Si0.5Ge0.5(100)-(2×1), with one Cl on each dimer atom, etch step (*Si)SiCl3 + HCl(g) → *SiH + SiCl4(g) (HCl breaking the last Si-Si back bond; once the site has reacted with 2 HCl), at the Si that starts bonded to Cl at 2.04, Cl at 2.04, Cl at 2.04 and Si at 2.38 Å, whose 2.38 Å bond breaks, 1.22 nm² cell
functional: r2SCAN+rVV10
remark: includes the strain of a crowded layer; one random arrangement of the alloy
outward dipole moment of the cell at the TS relative to the unreacted surface: 0.04 e Å
q<sub>Hirshfeld</sub>(reacting Cl, TS): -0.10 e
q<sub>Hirshfeld</sub>(reacting H, TS): -0.02 e

Si-CH<sub>3</sub>-terminated α-cristobalite SiO<sub>2</sub>(101) at 4.9 groups nm⁻², etch step (*O)3Si(CH3) + HF(g) + HF(g) → (*O)2SiF(CH3) + *OH + HF(g) (HF breaking the Si-O back bond, with a second HF as the proton's relay), simulation cell of 1.63 nm²
functional: r2SCAN+rVV10
Δμ<sub>⊥</sub> per cell (outward positive, post-step minus pre-step surface, any gas product gone): -0.01 e Å

hydrogen-terminated Si(001)-2×1 surface, reaction GeH3SiH3(g) + H* → SiH3* + GeH4(g) (exchange with a surface group; the molecule's Si atom gives one of its own H atoms to the leaving group, and takes the surface's) at a surface Si atom, in-plane supercell area of 2.36 nm²
functional: r2SCAN+rVV10
outward dipole moment of the cell at the transition state relative to the unreacted surface: 0.35 e Å
net charge on the reacting Ge atom from Hirshfeld population analysis of the transition state: 0.31 e
outward dipole of the supercell after the reaction and removal of any gaseous by-product, minus that of the pre-reaction surface: -0.01 e Å

bare (110) surface of InAs, etch step CHF3(g) → CHF2 (on 1 As) + F (on 1 In) (CHF3 breaking its C-F bond), simulation cell of 1.57 nm²
functional: r2SCAN+rVV10
outward dipole moment of the cell at the TS relative to the unreacted surface: -0.07 e Å
change in outward dipole moment per cell from the initial surface to the adsorbed products: -0.31 e Å

Ge(110), with one H on each top Ge atom, etch step (*Ge)(*GeH)2GeCl + HCl(g) → (*GeH)2GeCl2 + *GeH (HCl breaking the Ge-Ge back bond), 1.36 nm² cell
functional: r2SCAN+rVV10
outward dipole moment of the cell at the TS relative to the unreacted surface: -0.04 e Å
q<sub>Hirshfeld</sub>(reacting Cl, TS): 0.05 e
q<sub>Hirshfeld</sub>(reacting H, TS): 0.06 e
change in outward dipole moment per cell from the initial surface to the adsorbed products: -0.23 e Å

hydroxylated α-Al2O3(0001), with 15.3 bridging OH per nm², reaction O-H* + AsCl3 → O-AsCl2* + HCl (first ligand exchange), 1.37 nm² cell
functional: r2SCAN+rVV10
outward dipole of the supercell after the reaction and removal of any gaseous by-product, minus that of the pre-reaction surface: -0.75 e Å

adsorbate-free β-Ga<sub>2</sub>O<sub>3</sub>(010), etch step CH2F2(g) → CH2F (on 1 O) + F (on 2 Ga), with the surface's O-Ga formed (CH2F2 breaking its C-F bond), simulation cell of 1.37 nm²
functional: r2SCAN+rVV10
remark: the surface is metastable, as it has a lower form
change in outward dipole moment per cell from the initial surface to the adsorbed products: 0.03 e Å